## (010) Sc$_{3}$AsTe$_{2}$ surface in #15, 12.0 Å slab
HSE06 results
electronic density of states near the Fermi level (within about 0.2 eV): 0.478 states/eV per atom

## GaSn$_{2}$Bi in #122
mBEEF results
electronic density of states near the Fermi level (within about 0.2 eV): 0.112 states/eV per atom

## (11$\bar{2}$0) NiAuSnBi surface in #156, 8.4 Å slab
optPBE-vdW results
electronic density of states near the Fermi level (within about 0.2 eV): 0.664 states/eV per atom

## (101) Hf$_{4}$FeSi surface in #124, 6.1 Å slab
HSE06 results
electronic density of states near the Fermi level (within about 0.2 eV): 0.628 states/eV per atom